Formula; Space group; Case; Functional; Remark; Surface energy [J/m2]
Sc2SbTe (110) surface; P4/mmm; 5.8 Å thick; hybrid DFT (HSE06); doubtful: it includes the strain energy of another functional's geometry; 0.41